Within r2SCAN+rVV10, initially clean anatase TiO₂(101) after adsorption of 3.4 HF/nm² (1.16 nm^2 surface supercell) (remark: a rebuilt layer, which a real surface needn't reach; from a provisional projection) is found to have a mean F-Ti ICOHP for added F bonded to 1 Ti of -5.87 eV and an average F–Ti ICOBI of added F atoms coordinated to 1 Ti of 0.86.